When SiHSiH(ads) → 2 SiH(ads) on Rh(100) is calculated with optB88-vdW//rev-vdW-DF2 (remark: not checked against measurements; an adsorbate has partly split), the reaction energy (each species adsorbed separately) is -0.06 eV.